Relaxed structures from a DFT study of interstitial Cr in Al7BN8 (Cm)

They can include metastable forms and reference structures, such as a clean host or a free molecule. Learned potentials proposed many of the starting structures, and made any amorphous part.

A periodic cell (Al42B6CrN48, charge +3, net moment 3 μB), relaxed in HSE06 with forces of up to 0.11 eV/Å left:
97
Lattice="9.7657 0 0.0055 4.8829 -9.1373 0.0027 -0.0177 0 -10.5579" pbc="T T T"
N 3.086 -0.005 -10.553
Al 4.983 -6.131 -10.546
N 12.876 -6.125 -10.549
Al 9.707 -0.025 -10.535
N 8.058 -3.029 -10.434
Al 2.583 -1.604 -9.849
Al 7.328 -4.652 -9.729
Al 2.53 -4.624 -9.692
N 10.394 -4.533 -9.652
N 5.357 -1.558 -9.679
Al 7.186 -1.495 -9.701
N 5.475 -7.672 -9.622
Al 7.346 -7.667 -9.638
N 10.325 -7.572 -9.618
Al 12.223 -7.588 -9.637
N 5.465 -4.56 -9.637
N 10.35 -1.562 -9.589
Cr 8.992 -2.927 -8.572
N 8.163 -4.675 -8.031
N 2.958 -1.809 -8.032
Al 4.93 -7.561 -7.864
Al 4.94 -4.6 -7.858
Al 4.829 -1.565 -7.893
Al 9.823 -7.699 -7.838
N 12.804 -7.554 -7.789
N 3.009 -4.864 -7.816
Al 10.07 -4.857 -7.85
N 7.692 -1.729 -7.789
Al 1.131 -1.383 -7.805
N 7.913 -7.72 -7.721
N 10.378 -3.08 -7.088
B 12.266 -6.226 -6.964
N 5.568 -6.066 -6.996
Al 7.409 -6.005 -6.988
Al 2.536 -3.291 -6.992
N 5.615 -3.041 -6.964
N 5.484 -0.085 -7.011
Al 7.346 -0.02 -6.98
N 5.808 -8.958 -6.907
N 10.66 -6.267 -6.941
B 7.071 -2.717 -6.779
B 7.27 -8.628 -6.702
N 7.862 -9.034 -5.379
N 12.764 -6.116 -5.404
N 7.773 -2.977 -5.432
Al 9.766 -9.121 -5.265
Al 4.888 -6.085 -5.268
N 7.999 -6.042 -5.251
N 3.074 -3.046 -5.28
Al 9.699 -3.021 -5.336
N 7.973 -0.002 -5.259
Al 4.948 -9.102 -5.22
Al 9.873 -6.117 -5.23
Al 4.937 -3.047 -5.198
Al 2.468 -4.558 -4.387
N 5.478 -4.585 -4.353
Al 7.341 -4.564 -4.354
N 10.343 -4.524 -4.43
Al 2.46 -1.536 -4.396
N 10.347 -1.536 -4.42
N 5.477 -7.577 -4.326
N 10.373 -7.64 -4.335
Al 12.25 -7.641 -4.35
Al 7.351 -7.501 -4.301
N 5.448 -1.489 -4.348
Al 7.323 -1.448 -4.312
Al 4.931 -7.638 -2.553
Al 9.834 -7.602 -2.566
Al 4.963 -4.575 -2.579
Al 9.817 -4.6 -2.646
N 3.039 -4.458 -2.573
N 3.027 -1.655 -2.562
Al 4.942 -1.533 -2.567
Al 9.823 -1.497 -2.633
N 12.783 -7.767 -2.505
N 7.91 -7.474 -2.505
N 7.914 -4.679 -2.512
N 7.91 -1.391 -2.496
N 10.609 -3.053 -1.881
B 2.484 -3.091 -1.843
Al 7.359 -9.136 -1.73
N 10.58 -9.134 -1.73
B 12.2 -9.122 -1.721
N 5.702 -6.107 -1.729
B 7.324 -6.133 -1.72
N 10.419 -6.072 -1.723
Al 12.258 -6.1 -1.719
N 5.566 -3.054 -1.72
Al 7.402 -3.042 -1.688
N 0.637 -0.029 -1.698
N 2.965 -3.124 -0.272
N 7.849 -6.138 -0.173
Al 10.061 -3.06 -0.173
N 7.825 -0.006 -0.107
Al 9.856 -9.108 -0.002
Al 9.742 -6.084 -0.019
Al 4.864 -3.09 -0.046

A periodic cell (Al42B6CrN48, charge +2, net moment 2 μB), relaxed in HSE06 with forces of up to 0.14 eV/Å left:
97
Lattice="9.7657 0 0.0055 4.8829 -9.1373 0.0027 -0.0177 0 -10.5579" pbc="T T T"
Al 5.013 -6.092 -10.552
Al 14.628 -9.135 -10.543
N 12.91 -6.089 -10.528
N 7.999 -3.061 -10.454
Al 9.882 -3.048 -10.51
Al 5.009 -0.001 -10.534
Al 7.376 -7.697 -9.693
Al 2.483 -4.6 -9.673
Al 7.379 -4.627 -9.662
N 10.388 -4.603 -9.65
Al 2.47 -1.508 -9.659
N 5.499 -7.632 -9.631
N 10.382 -7.59 -9.635
Al 12.262 -7.57 -9.644
N 5.493 -4.539 -9.643
N 5.475 -1.55 -9.614
Al 7.351 -1.548 -9.615
N 10.352 -1.494 -9.616
N 7.964 -8.002 -7.863
Al 9.881 -7.651 -7.872
Al 4.954 -7.6 -7.868
N 8.005 -4.943 -7.933
Al 4.882 -4.595 -7.93
Al 9.847 -4.643 -7.882
Al 4.885 -1.454 -7.869
N 12.821 -7.437 -7.775
N 3.021 -4.7 -7.795
N 2.991 -1.462 -7.787
Al 9.839 -1.532 -7.84
N 7.899 -1.554 -7.736
Al 7.455 -6.506 -7.074
N 5.697 -9.135 -7.005
N 10.43 -9.136 -6.967
N 10.623 -6.121 -7
B 12.226 -6.093 -6.987
N 5.608 -6.049 -6.989
Al 2.445 -3.081 -6.976
N 10.36 -3.086 -7.004
B 2.454 -0.098 -7.028
Al 12.26 -9.026 -6.929
N 5.697 -2.923 -6.94
B 7.215 -2.492 -6.778
Cr 6.882 -4.441 -6.374
N 7.85 -9.131 -5.402
N 12.746 -6.06 -5.382
N 7.834 -2.92 -5.369
Al 9.746 -9.103 -5.259
Al 4.862 -6.093 -5.261
Al 9.898 -6.068 -5.269
N 7.968 -6.028 -5.313
Al 9.767 -3.005 -5.274
Al 5.002 -9.118 -5.244
N 12.887 -9.096 -5.21
N 3.075 -3.038 -5.241
Al 4.909 -2.955 -5.172
N 5.494 -7.564 -4.353
Al 7.365 -7.576 -4.355
N 10.357 -7.601 -4.35
N 5.596 -4.541 -4.438
Al 12.247 -7.608 -4.326
Al 2.447 -4.526 -4.347
N 10.309 -4.518 -4.34
Al 2.468 -1.531 -4.345
N 10.358 -1.525 -4.341
N 5.473 -1.447 -4.313
Al 7.348 -1.398 -4.261
Al 7.483 -4.605 -4.141
Al 4.955 -7.622 -2.567
Al 9.848 -7.592 -2.562
Al 4.971 -4.546 -2.587
Al 9.845 -1.499 -2.55
N 12.807 -7.745 -2.495
N 7.926 -7.473 -2.533
Al 9.885 -4.564 -2.522
N 3.055 -4.442 -2.54
N 3.032 -1.657 -2.515
Al 4.944 -1.513 -2.537
N 7.927 -1.378 -2.458
N 7.969 -4.686 -2.402
N 5.725 -6.078 -1.756
N 5.551 -9.123 -1.703
N 10.603 -9.125 -1.718
B 12.226 -9.125 -1.682
B 7.356 -6.125 -1.687
N 10.454 -6.09 -1.705
Al 12.289 -6.091 -1.691
B 2.463 -3.017 -1.708
N 5.556 -3.041 -1.718
N 10.607 -3.026 -1.712
Al 2.504 0 -1.714
Al 7.394 -3.019 -1.627
N 7.867 -6.147 -0.164
N 2.989 -3.047 -0.135
N 7.864 0 -0.094
Al 9.774 -6.099 0
Al 4.884 -3.042 -0.003
N 3.152 -0.038 -0.003

A periodic cell (Al42B6CrN48, charge +1, net moment 3 μB), relaxed in HSE06:
97
Lattice="9.7657 0 0.0055 4.8829 -9.1373 0.0027 -0.0177 0 -10.5579" pbc="T T T"
N 7.875 -9.135 -10.546
N 12.614 -9.135 -10.451
Al 4.974 -6.081 -10.545
N 12.862 -6.099 -10.544
Al 9.858 -3.051 -10.543
N 7.979 -3.032 -10.546
Al 9.722 -9.134 -10.408
N 5.437 -7.641 -9.668
Al 2.477 -4.581 -9.674
Al 7.36 -4.55 -9.67
N 10.364 -4.591 -9.655
N 5.481 -4.54 -9.657
N 10.32 -1.49 -9.666
Al 7.317 -7.629 -9.646
N 10.313 -7.58 -9.6
N 5.43 -1.551 -9.603
Al 2.435 -1.503 -9.648
Al 12.187 -7.512 -9.541
Al 7.304 -1.619 -9.544
Al 4.945 -7.593 -7.87
Al 4.944 -4.571 -7.885
Al 9.827 -4.561 -7.882
Al 9.828 -1.538 -7.868
N 7.893 -7.752 -7.812
Al 9.807 -7.614 -7.822
N 12.795 -7.463 -7.754
N 3.027 -4.681 -7.85
N 7.911 -4.45 -7.847
N 7.913 -1.668 -7.757
Al 4.926 -1.516 -7.825
N 3.012 -1.38 -7.814
N 5.695 -9.134 -7.047
B 7.34 -9.136 -7.029
N 10.44 -9.133 -6.987
Al 12.276 -9.134 -6.957
N 5.546 -6.076 -7.033
Al 7.38 -6.085 -7.006
N 10.587 -6.076 -7.022
B 12.229 -6.032 -7.022
N 5.702 -3.055 -7.024
B 7.346 -3.099 -7.025
N 10.428 -3.055 -7.031
Al 2.496 -3.046 -7.008
N 7.915 -9.135 -5.453
N 12.755 -5.996 -5.513
N 7.872 -3.136 -5.517
Al 5.062 -9.135 -5.282
Al 9.8 -9.134 -5.273
Al 4.895 -6.072 -5.32
N 8.047 -6.087 -5.29
Al 9.903 -6.065 -5.269
Al 5.02 -3.066 -5.271
Al 9.778 -3.061 -5.317
N 3.165 -3.045 -5.293
N 12.896 -9.135 -5.155
N 5.602 -7.572 -4.467
Al 12.256 -7.468 -4.513
Al 7.372 -1.664 -4.516
N 10.484 -1.56 -4.464
Al 7.452 -7.596 -4.433
N 5.513 -4.599 -4.352
Al 7.399 -4.631 -4.366
Al 2.516 -4.5 -4.369
Al 2.567 -1.537 -4.436
N 10.391 -7.623 -4.34
N 10.395 -4.532 -4.35
N 5.506 -1.507 -4.342
N 13.059 -7.183 -2.862
N 8.174 -1.948 -2.865
Cr 13.14 -9.134 -2.692
Al 5.154 -7.404 -2.704
Al 10.035 -1.728 -2.702
Al 9.811 -7.595 -2.564
Al 9.845 -4.61 -2.578
Al 4.962 -4.522 -2.581
Al 4.928 -1.538 -2.567
N 7.888 -7.533 -2.542
N 7.943 -4.805 -2.503
N 3.059 -4.328 -2.507
N 3.003 -1.606 -2.541
N 5.328 -9.135 -1.828
Al 7.297 -9.136 -1.731
B 7.367 -6.057 -1.699
N 10.451 -6.115 -1.713
N 5.776 -6.014 -1.703
Al 12.293 -5.975 -1.733
Al 7.411 -3.157 -1.736
B 2.486 -3.069 -1.705
N 10.659 -3.116 -1.702
N 5.568 -3.017 -1.716
N 10.484 -9.134 -1.576
B 11.906 -9.134 -1.178
N 7.875 -6.102 -0.13
N 2.993 -3.03 -0.132
Al 14.579 -9.135 0
Al 9.766 -6.092 0.001
Al 4.883 -3.04 -0.001

A periodic cell (Al42B6CrN48, net moment 2 μB), relaxed in HSE06 with forces of up to 0.17 eV/Å left:
97
Lattice="9.7657 0 0.0055 4.8829 -9.1373 0.0027 -0.0177 0 -10.5579" pbc="T T T"
N 7.89 -9.12 -10.468
Al 14.619 -9.126 -10.451
Al 4.965 -6.079 -10.516
Al 9.723 -6.082 -10.524
N 12.837 -6.071 -10.506
Al 4.852 -3.021 -10.534
N 7.978 -3.038 -10.519
Al 9.859 -3.039 -10.504
Al 9.755 -9.122 -10.445
N 12.775 -9.062 -10.197
N 5.469 -7.595 -9.594
Al 7.329 -7.612 -9.593
N 10.318 -7.567 -9.578
Al 2.464 -4.561 -9.617
N 10.35 -4.584 -9.613
N 5.462 -4.527 -9.627
Al 7.345 -4.544 -9.62
Al 7.33 -1.554 -9.568
Al 2.45 -1.491 -9.597
N 5.442 -1.532 -9.6
N 10.353 -1.515 -9.597
Al 12.205 -7.486 -9.453
N 7.884 -7.74 -7.756
Al 4.931 -7.575 -7.821
Al 9.793 -7.609 -7.801
N 3.012 -4.668 -7.788
Al 4.925 -4.566 -7.845
Al 9.812 -4.554 -7.838
N 7.895 -4.455 -7.804
Al 4.928 -1.506 -7.82
Al 9.8 -1.539 -7.829
N 3.012 -1.375 -7.763
N 12.779 -7.406 -7.679
N 7.883 -1.692 -7.741
N 5.68 -9.128 -7.011
B 7.318 -9.125 -6.986
N 10.417 -9.127 -6.966
Al 12.256 -9.121 -6.977
N 5.521 -6.064 -6.968
Al 7.357 -6.081 -6.958
N 10.561 -6.072 -6.982
B 7.327 -3.073 -6.998
Al 2.477 -3.033 -6.967
N 5.678 -3.047 -7
N 10.406 -3.047 -6.977
B 12.206 -6.06 -6.938
N 7.833 -3.108 -5.483
N 7.866 -9.121 -5.399
N 12.702 -6.041 -5.403
Al 5.003 -9.128 -5.257
Al 4.837 -6.081 -5.261
Al 9.736 -3.044 -5.271
Al 9.758 -9.12 -5.25
N 12.885 -9.136 -5.236
N 8.006 -6.086 -5.241
Al 9.878 -6.073 -5.233
Al 4.986 -3.06 -5.249
N 3.123 -3.042 -5.248
Al 7.335 -1.57 -4.543
N 5.501 -7.585 -4.384
Al 7.358 -7.58 -4.379
Al 12.24 -7.601 -4.366
Al 7.353 -4.614 -4.353
Al 2.513 -1.533 -4.399
N 10.424 -1.538 -4.407
N 10.347 -7.62 -4.322
N 5.472 -4.593 -4.33
Al 2.468 -4.51 -4.342
N 10.344 -4.522 -4.317
N 5.471 -1.506 -4.336
N 8.172 -2.101 -2.898
N 12.922 -7.243 -2.691
Al 9.71 -7.552 -2.569
Al 4.988 -7.546 -2.608
Al 4.926 -4.541 -2.56
Al 10.057 -1.602 -2.618
Al 4.872 -1.514 -2.553
N 7.813 -7.479 -2.508
N 7.886 -4.829 -2.49
Al 9.793 -4.576 -2.549
N 3.026 -4.294 -2.494
N 2.945 -1.618 -2.511
B 7.707 -0.965 -2.326
Al 7.336 -9.111 -1.657
N 10.228 -9.089 -1.672
N 5.698 -6.059 -1.699
B 7.306 -6.11 -1.718
N 10.404 -6.08 -1.687
Al 12.242 -5.872 -1.687
Al 7.349 -3.263 -1.654
N 10.615 -3.084 -1.679
B 2.452 -3.022 -1.697
N 5.535 -3.02 -1.705
N 0.539 -0.001 -1.705
Cr 12.132 -8.593 -1.469
N 7.849 -6.091 -0.097
N 2.98 -3.017 -0.1

A periodic cell (Al42B6CrN48, charge -1, net moment 1 μB), relaxed in HSE06 with forces of up to 0.17 eV/Å left:
97
Lattice="9.7657 0 0.0055 4.8829 -9.1373 0.0027 -0.0177 0 -10.5579" pbc="T T T"
Al 9.774 -6.113 -10.458
Al 4.873 -3.084 -10.518
Al 9.889 -3.069 -10.492
N 8.008 -3.046 -10.504
N 3.096 -0.044 -10.49
Al 4.984 -0.025 -10.502
Al 9.741 -0.027 -10.507
Al 4.899 -6.138 -10.432
N 12.803 -6.12 -10.427
N 7.924 -6.173 -10.225
N 5.461 -7.685 -9.557
N 10.369 -7.645 -9.571
Al 12.23 -7.625 -9.567
Al 2.473 -4.611 -9.575
N 5.469 -4.578 -9.589
N 10.375 -4.591 -9.576
Al 7.359 -4.547 -9.585
N 5.484 -1.575 -9.608
Al 7.367 -1.551 -9.609
Al 2.485 -1.545 -9.599
N 10.373 -1.525 -9.59
Al 7.347 -7.746 -9.475
Al 9.828 -7.667 -7.802
Al 4.935 -7.64 -7.784
Al 4.95 -4.602 -7.809
Al 9.817 -4.57 -7.812
N 7.912 -1.646 -7.792
Al 9.829 -1.56 -7.816
Al 4.942 -1.54 -7.83
N 3.029 -1.439 -7.765
N 7.91 -7.833 -7.682
N 12.789 -7.507 -7.727
N 3.033 -4.73 -7.738
N 7.9 -4.416 -7.749
N 5.551 -6.119 -6.954
Al 7.392 -6.115 -6.973
N 10.585 -6.118 -6.99
B 12.224 -6.12 -6.957
N 5.689 -3.059 -6.993
B 7.344 -3.036 -6.99
N 0.813 -0.04 -6.965
Al 2.491 -3.075 -6.939
N 10.419 -3.066 -6.947
B 2.457 -0.045 -6.927
N 5.537 -0.041 -6.95
Al 7.374 -0.03 -6.935
N 7.841 -3.011 -5.498
N 12.772 -6.128 -5.374
N 2.956 -0.059 -5.389
Al 4.896 -6.127 -5.233
N 8.026 -6.103 -5.242
Al 9.909 -6.119 -5.233
N 3.14 -3.06 -5.225
Al 9.74 -3.089 -5.229
Al 5.005 -3.05 -5.233
Al 0.126 -0.043 -5.214
Al 4.858 -0.029 -5.238
N 8.019 -0.033 -5.217
Al 7.356 -4.541 -4.498
N 10.397 -7.663 -4.358
Al 2.551 -4.573 -4.353
N 10.466 -4.59 -4.381
Al 12.258 -7.672 -4.349
N 5.484 -7.631 -4.311
Al 7.377 -7.625 -4.349
N 5.487 -4.601 -4.334
Al 2.478 -1.594 -4.316
N 10.354 -1.595 -4.297
N 5.494 -1.518 -4.314
Al 7.38 -1.521 -4.318
N 8.256 -3.824 -2.975
N 8.033 -7.937 -2.659
Al 9.879 -7.667 -2.575
Al 10.019 -4.529 -2.593
N 12.724 -7.763 -2.494
Al 4.854 -7.718 -2.548
Al 4.977 -4.619 -2.521
N 3.019 -4.466 -2.484
N 3.042 -1.782 -2.475
Al 4.942 -1.558 -2.542
Al 9.793 -1.572 -2.523
N 7.887 -1.246 -2.452
B 7.762 -4.996 -2.349
B 12.203 -9.116 -1.708
N 10.404 -6.112 -1.671
B 2.484 -3.091 -1.691
N 5.549 -3.066 -1.683
N 10.653 -3.05 -1.66
Al 2.487 -0.19 -1.672
N 0.647 -0.061 -1.675
N 5.704 -0.031 -1.685
N 5.319 -6.203 -1.647
Al 12.294 -6.117 -1.637
Al 7.366 -2.851 -1.649
Cr 7.315 -6.45 -1.537
N 3.006 -3.087 -0.067
N 7.867 0 -0.067

A periodic cell (Al42B6CrN48, charge -2, net moment 2 μB), relaxed in HSE06 with forces of up to 0.18 eV/Å left:
97
Lattice="9.7657 0 0.0055 4.8829 -9.1373 0.0027 -0.0177 0 -10.5579" pbc="T T T"
Al 7.396 -4.601 -9.8
Al 7.396 -1.491 -9.798
Al 2.502 -4.587 -9.704
N 5.503 -4.563 -9.698
N 10.414 -4.583 -9.725
Al 2.502 -1.505 -9.704
N 5.503 -1.529 -9.697
N 10.414 -1.509 -9.725
N 5.487 -7.653 -9.646
Al 7.372 -7.672 -9.637
N 10.37 -7.576 -9.645
Al 12.255 -7.558 -9.635
N 8.065 -4.781 -8.09
N 8.067 -1.31 -8.089
Al 4.945 -7.612 -7.871
Al 9.829 -7.619 -7.87
N 2.996 -4.727 -7.857
Al 4.891 -4.623 -7.928
Al 9.902 -4.592 -7.931
Al 4.891 -1.47 -7.927
Al 9.903 -1.501 -7.93
N 2.996 -1.364 -7.857
N 7.916 -7.799 -7.797
N 12.797 -7.43 -7.794
Cr 7.357 -3.047 -7.164
N 5.333 -3.046 -7.128
N 5.729 -9.124 -7.037
B 7.346 -9.135 -7.044
Al 12.286 -9.116 -7.012
N 5.553 -6.091 -7.032
Al 7.403 -6.114 -7.015
N 10.611 -6.107 -7.035
B 12.228 -6.094 -7.041
Al 2.57 -3.046 -7.008
N 10.465 -3.047 -7.049
N 5.554 -0.001 -7.032
N 12.774 -6.071 -5.44
B 7.715 -3.044 -5.404
N 3.009 -0.02 -5.445
Al 9.777 -9.135 -5.313
N 12.914 -9.089 -5.26
Al 4.894 -6.095 -5.315
N 8.031 -6.138 -5.263
Al 9.909 -6.09 -5.292
N 3.158 -3.045 -5.258
Al 5.103 -3.046 -5.3
Al 9.833 -3.046 -5.268
Al 0.143 -0.001 -5.297
N 5.519 -7.592 -4.392
Al 7.397 -7.64 -4.398
N 10.4 -7.637 -4.389
Al 12.279 -7.588 -4.395
N 10.444 -4.582 -4.392
Al 2.539 -4.533 -4.39
Al 2.539 -1.557 -4.391
N 10.442 -1.51 -4.391
N 5.471 -4.63 -4.343
N 5.47 -1.461 -4.343
Al 7.34 -4.773 -4.208
Al 7.34 -1.319 -4.209
N 8.124 -3.046 -4.01
N 12.817 -7.657 -2.56
Al 4.961 -7.629 -2.614
N 7.936 -7.572 -2.563
Al 9.844 -7.601 -2.611
Al 4.959 -4.571 -2.574
Al 9.804 -4.589 -2.64
Al 4.958 -1.52 -2.575
Al 9.805 -1.503 -2.639
N 3.048 -4.419 -2.526
N 3.046 -1.672 -2.526
N 7.905 -4.925 -2.411
N 7.905 -1.167 -2.412
Al 7.451 -3.045 -1.922
B 2.471 -3.046 -1.773
N 5.594 -3.045 -1.773
N 10.586 -3.046 -1.799
N 0.67 -0.003 -1.754
N 10.584 -9.097 -1.744
B 12.252 -9.059 -1.697
B 7.368 -6.17 -1.699
N 5.702 -6.132 -1.746
N 10.436 -6.088 -1.749
Al 12.269 -6.061 -1.722
Al 2.504 -0.03 -1.728
N 12.757 -9.04 -0.166
N 7.874 -6.189 -0.168
N 3.028 -3.046 -0.17
N 8.021 -3.046 -0.1
Al 4.889 -9.136 -0.036
Al 9.901 -9.111 -0.007
Al 5.018 -6.119 -0.009
Al 9.772 -6.093 -0.034
N 12.913 -6.088 0.002
Al 4.936 -3.046 -0.049
Al 9.9 -3.047 -0.048
N 3.147 -0.004 -0.003

A periodic cell (Al42B6CrN48, charge -3, net moment 3 μB), relaxed in HSE06 with forces of up to 0.22 eV/Å left:
97
Lattice="9.7657 0 0.0055 4.8829 -9.1373 0.0027 -0.0177 0 -10.5579" pbc="T T T"
Al 7.393 -4.589 -9.789
Al 7.393 -1.503 -9.788
Al 2.499 -4.587 -9.701
N 5.5 -4.568 -9.706
N 10.411 -4.585 -9.736
Al 2.499 -1.505 -9.701
N 5.5 -1.523 -9.707
N 10.411 -1.507 -9.736
N 5.478 -7.661 -9.65
Al 7.364 -7.673 -9.638
N 10.361 -7.569 -9.648
Al 12.247 -7.556 -9.635
N 8.066 -4.788 -8.092
N 8.067 -1.302 -8.091
Al 4.944 -7.615 -7.873
Al 9.827 -7.615 -7.871
N 3.016 -4.741 -7.864
Al 4.913 -4.619 -7.931
Al 9.902 -4.588 -7.941
Al 4.912 -1.473 -7.931
Al 9.902 -1.505 -7.942
N 3.016 -1.35 -7.864
N 7.915 -7.801 -7.801
N 12.797 -7.428 -7.799
N 5.334 -3.046 -7.137
N 10.535 -3.047 -7.116
B 2.468 -0.003 -7.053
N 5.731 -9.128 -7.044
N 10.44 -9.132 -7.029
Al 12.291 -9.113 -7.011
N 5.558 -6.097 -7.032
Al 7.409 -6.115 -7.014
N 10.614 -6.103 -7.042
B 12.234 -6.089 -7.048
Al 2.625 -3.046 -7.023
Cr 7.417 -3.047 -7.02
N 12.774 -6.067 -5.444
Al 9.866 -3.046 -5.357
N 3.009 -0.025 -5.449
Al 9.775 -9.129 -5.312
N 12.911 -9.064 -5.26
N 8.029 -6.164 -5.263
Al 4.892 -6.1 -5.314
Al 9.903 -6.079 -5.296
N 3.179 -3.045 -5.261
Al 5.155 -3.046 -5.295
Al 0.137 -0.013 -5.301
B 7.834 -3.046 -5.235
Al 7.39 -7.652 -4.395
N 5.513 -7.602 -4.395
N 10.395 -7.627 -4.393
Al 12.271 -7.577 -4.393
N 10.453 -4.571 -4.409
Al 2.546 -4.526 -4.393
Al 2.545 -1.565 -4.393
N 10.452 -1.52 -4.408
N 5.46 -4.645 -4.337
N 5.46 -1.447 -4.338
Al 7.342 -4.767 -4.225
Al 7.342 -1.325 -4.226
N 8.14 -3.047 -3.793
Al 9.755 -4.558 -2.672
Al 9.756 -1.534 -2.671
Al 4.944 -7.641 -2.619
N 7.922 -7.602 -2.562
Al 9.827 -7.588 -2.617
N 12.804 -7.627 -2.559
Al 4.965 -4.58 -2.57
Al 4.964 -1.512 -2.571
N 3.051 -4.412 -2.524
N 3.05 -1.68 -2.524
N 7.876 -4.981 -2.408
N 7.876 -1.111 -2.409
Al 7.448 -3.045 -1.951
N 10.416 -6.067 -1.766
B 2.467 -3.046 -1.778
N 5.587 -3.045 -1.772
N 10.591 -3.046 -1.806
N 0.651 -0.024 -1.771
N 10.565 -9.075 -1.739
B 12.234 -9.031 -1.694
N 5.683 -6.155 -1.741
B 7.351 -6.198 -1.696
Al 12.25 -6.04 -1.726
Al 2.484 -0.051 -1.732
N 12.745 -9.034 -0.161
N 7.862 -6.195 -0.163
N 3.029 -3.046 -0.162
Al 4.936 -3.046 -0.05
N 8.023 -3.046 -0.116
Al 9.901 -3.046 -0.062
Al 9.889 -9.105 -0.008
Al 5.007 -6.124 -0.01
Al 9.759 -6.087 -0.049
N 12.902 -6.086 -0.001
N 3.136 -0.006 -0.006
Al 9.759 -0.005 -0.048

A periodic cell (Al42B6CrN48, charge -4, net moment 2 μB), relaxed in HSE06:
97
Lattice="9.7657 0 0.0055 4.8829 -9.1373 0.0027 -0.0177 0 -10.5579" pbc="T T T"
N 7.962 -9.079 -10.526
N 7.937 -3.121 -10.502
Al 9.815 -3.054 -10.54
N 5.352 -4.594 -9.769
Al 12.214 -4.614 -9.763
Al 7.38 -1.498 -9.762
N 5.465 -7.629 -9.662
N 10.336 -7.601 -9.665
Al 12.221 -7.586 -9.718
N 10.331 -4.582 -9.655
N 5.464 -1.548 -9.672
N 10.348 -1.496 -9.698
Al 2.429 -1.446 -9.685
Al 7.373 -7.519 -9.584
Al 7.285 -4.756 -9.623
Al 4.793 -4.689 -7.993
N 8.046 -1.316 -8.049
Al 4.941 -7.593 -7.877
Al 9.761 -7.596 -7.886
N 12.784 -7.466 -7.893
N 2.913 -4.767 -7.934
Al 9.888 -1.505 -7.885
Al 4.742 -1.384 -7.945
N 2.906 -1.333 -7.854
Al 9.951 -4.551 -7.805
N 7.872 -7.874 -7.733
Cr 6.848 -2.925 -7.659
Al 7.438 -6.011 -7.183
N 4.973 -3.038 -7.156
B 12.212 -6.128 -7.113
N 8.276 -4.217 -7.075
N 5.684 -9.116 -7.013
N 10.404 -9.127 -7.038
Al 12.263 -9.079 -7.028
N 5.544 -6.068 -7.035
N 10.585 -6.138 -7.041
Al 2.668 -3.071 -6.997
N 10.558 -2.982 -6.971
B 2.419 -0.01 -7.037
B 7.801 -3.338 -6.095
N 12.75 -6.121 -5.658
N 3.008 -0.075 -5.401
N 8.002 -6.16 -5.282
Al 4.851 -6.099 -5.303
Al 9.886 -6.128 -5.289
Al 4.947 -3.067 -5.298
Al 0.109 -0.025 -5.28
Al 4.905 -0.014 -5.303
N 7.996 -0.006 -5.265
N 3.069 -3.125 -5.166
Al 10.027 -3.096 -5.187
N 8.155 -3.085 -4.758
Al 7.378 -7.653 -4.43
N 10.411 -7.664 -4.386
N 5.501 -7.623 -4.413
N 5.537 -4.582 -4.411
N 5.501 -1.532 -4.383
Al 12.329 -7.519 -4.338
Al 2.593 -4.751 -4.279
N 10.467 -4.656 -4.336
Al 2.522 -1.58 -4.33
N 10.429 -1.514 -4.317
Al 7.381 -1.446 -4.26
Al 7.392 -4.759 -4.237
Al 4.86 -7.593 -2.659
Al 9.863 -7.628 -2.613
N 7.942 -7.527 -2.604
Al 4.842 -4.624 -2.641
Al 9.878 -4.608 -2.582
Al 4.935 -1.565 -2.594
Al 9.817 -1.496 -2.564
N 12.744 -7.968 -2.479
N 7.942 -4.786 -2.476
N 3.028 -1.591 -2.489
N 2.974 -4.229 -2.401
N 7.901 -1.434 -2.44
Al 12.32 -6.115 -1.932
N 5.713 -6.121 -1.808
B 7.363 -6.129 -1.772
N 5.529 -3.093 -1.769
N 5.527 -9.099 -1.744
Al 7.368 -9.079 -1.712
N 10.445 -6.123 -1.728
Al 7.367 -3.134 -1.699
B 2.447 -2.985 -1.702
N 10.534 -3.023 -1.729
B 7.358 -0.06 -1.72
N 5.661 -0.048 -1.75
N 7.839 -6.155 -0.316
N 12.735 -9.133 -0.179
Al 4.959 -6.138 -0.088
N 12.854 -6.123 -0.104
Al 4.847 -3.057 -0.057
N 2.953 -2.985 -0.109
Al 9.847 -9.13 -0.017
Al 14.637 -9.119 -0.023
Al 9.717 -6.092 -0.017
